Computed values

Crystal  Space group  Functional  Energy of mixing from Al2S3 and Al2Se3 in the Cmc21 structure [meV/atom]
Al4Se3S3  Cm  DFT-LDA  14.10